Simulation summary

[r²SCAN] Mn2Ti [R-3m]: compression modulus = 69 GPa
[r²SCAN+rVV10] Ti3MnSe6S2 [C2/m]: compression modulus = 36 GPa
[r²SCAN] AlGa2Mn2Si [Pmm2]: compression modulus = 76 GPa
[r²SCAN] Ni3RhSi4 [Pm]: compression modulus = 189 GPa